Task: estimate the LAK result for Sc replacing Zr (site 1 of 2) in Zr2TaNbN4 in Pmm2 (25% Sc-doped).
Answer: density of electronic states g(E) within roughly 0.4 eV on either side of the Fermi level 0.321 states/eV per atom

Task: estimate the PW91 result for Pb replacing In (next to 4 Sb) in In4BAs2Sb3 in Cm (1/12 substitution).
Answer: density of electronic states g(E) within roughly 0.4 eV on either side of the Fermi level 0.155 states/eV per atom

Q: What does r2SCAN+D3(BJ)+SOC give for Ti2CSn MAX phase in P6_3/mmc (+1.6% biaxial strain in the (0001) plane, indexed on the ordered cell)?
A: The density of electronic states g(E) within roughly 0.4 eV on either side of the Fermi level is 0.468 states/eV per atom.

Q: What does vdW-DF-cx give for Bi replacing Ta (6-fold site) in W2Ta2S3Te3Se2 in P3m1 (12.5% Bi-doped) (remark: doubtful: the cells may differ in a second way, such as a distortion that only some of them made, so their differences needn't come from the stated change)?
A: The density of electronic states g(E) within roughly 0.4 eV on either side of the Fermi level is 0.422 states/eV per atom.

Q: What does r2SCAN+SOC give for La5Sb3 in P6_3/mcm?
A: The density of electronic states g(E) within roughly 0.4 eV on either side of the Fermi level is 0.935 states/eV per atom.

Q: What does LAK give for a neutral Mo-site vacancy (site 1 of 2) in MoN in P6_3/mmc (32 atoms/cell)?
A: The density of electronic states g(E) within roughly 0.4 eV on either side of the Fermi level is 0.369 states/eV per atom.

Task: estimate the DFT (PBEsol) result for Sc on a lattice site in body-centered cubic Ta (1/32 substitution).
Answer: density of electronic states g(E) within roughly 0.4 eV on either side of the Fermi level 1.284 states/eV per atom

Task: estimate the rVV10 result for Sb replacing Ge in a sheet of Al2GeI2 (1/7 substitution).
Answer: density of electronic states g(E) within roughly 0.4 eV on either side of the Fermi level 0.242 states/eV per atom

Q: What does DFT (PBEsol) give for a two-dimensional structure of CdSn3O4 (remark: doubtful: the average over energy may be far from the value at the Fermi level itself, and can even change the other way)?
A: The density of electronic states g(E) within roughly 0.4 eV on either side of the Fermi level is 0.003 states/eV per atom.

Task: estimate the r2SCAN meta-GGA result for HfZr2N3 in P2_1/m.
Answer: density of electronic states g(E) within roughly 0.4 eV on either side of the Fermi level 0.303 states/eV per atom

Q: What does r2SCAN meta-GGA give for Sb replacing Se (site 5 of 5) in Pt3SSe5 in Cm (1/15 substitution) (remark: doubtful: the average over energy may be far from the value at the Fermi level itself, and can even change the other way)?
A: The density of electronic states g(E) within roughly 0.4 eV on either side of the Fermi level is 0.199 states/eV per atom.

Task: estimate the DFT (PBEsol) result for CoOs5 in R32.
Answer: density of electronic states g(E) within roughly 0.4 eV on either side of the Fermi level 0.817 states/eV per atom, directionally averaged bare plasma frequency 5.871 eV, ab-plane unscreened plasma frequency 5.352 eV, intraband plasma frequency ωp (E ∥ c) 6.791 eV, product of resistivity and electron mean free path, averaged over directions 7.143 10⁻¹⁶ Ω m² and in-plane ρλ product 9.114 10⁻¹⁶ Ω m²

Task: estimate the r2SCAN meta-GGA result for Ti replacing Hf (15-fold site) in Hf3Co2Si3 in Cmcm (8.33% Ti-doped).
Answer: density of electronic states g(E) within roughly 0.4 eV on either side of the Fermi level 0.673 states/eV per atom

Q: What does WC give for SrSnPb2 in P4/mmm (remark: doubtful)?
A: The density of electronic states g(E) within roughly 0.4 eV on either side of the Fermi level is 0.456 states/eV per atom.

Task: estimate the rev-vdW-DF2 result for B replacing Ga in GaAl2 in P-3m1 (1/9 substitution) (remark: doubtful).
Answer: density of electronic states g(E) within roughly 0.4 eV on either side of the Fermi level 0.338 states/eV per atom

Q: What does r2SCAN meta-GGA give for BaSrTa2O6 in P4/mmm?
A: The density of electronic states g(E) within roughly 0.4 eV on either side of the Fermi level is 0.242 states/eV per atom.

Q: What does r2SCAN meta-GGA give for Zn replacing Au in Cd2AuAg in Fm-3m (25% Zn-doped)?
A: The density of electronic states g(E) within roughly 0.4 eV on either side of the Fermi level is 0.246 states/eV per atom.

Task: estimate the r2SCAN meta-GGA result for a neutral P-site vacancy in Hf2Nb2C2PN in I4/mmm (32 atoms/cell).
Answer: density of electronic states g(E) within roughly 0.4 eV on either side of the Fermi level 0.372 states/eV per atom

Task: estimate the AM05 result for a neutral Si-site vacancy (next to 2 Co and 2 Ni) in Co3NiSi8 in Cmmm (24 atoms/cell).
Answer: density of electronic states g(E) within roughly 0.4 eV on either side of the Fermi level 0.381 states/eV per atom

Q: What does DFT (PBEsol) give for Cr substituting for Mn in L12 MnNi3 in Pm-3m (1 in 8)?
A: The density of electronic states g(E) within roughly 0.4 eV on either side of the Fermi level is 1.095 states/eV per atom, the near-EF spin polarization is 14.02 %, the net spin magnetic moment per cell is 34.66 μ_B and the largest single-site spin moment (m_max) is 3.254 μ_B.

Q: What does DFT (PBE) give for CoNiSi4 in R-3m?
A: The density of electronic states g(E) within roughly 0.4 eV on either side of the Fermi level is 0.203 states/eV per atom.

Q: What does revTPSS give for TiIrO4 in Cmmm?
A: The density of electronic states g(E) within roughly 0.4 eV on either side of the Fermi level is 0.357 states/eV per atom.

Task: estimate the r2SCAN meta-GGA result for TaNbTiSi6 in P2.
Answer: density of electronic states g(E) within roughly 0.4 eV on either side of the Fermi level 0.266 states/eV per atom

Q: What does DFT (PBE) give for Hf2Ti2NbN5 in Imm2?
A: The density of electronic states g(E) within roughly 0.4 eV on either side of the Fermi level is 0.433 states/eV per atom.